First-principles data

| Crystal | Space group | System | Method | Surface energy [J/m^2] |
|---|---|---|---|---|
| BiSn6Ir5 | I4mm | (101) surface plane | r2SCAN meta-GGA | 1.10 |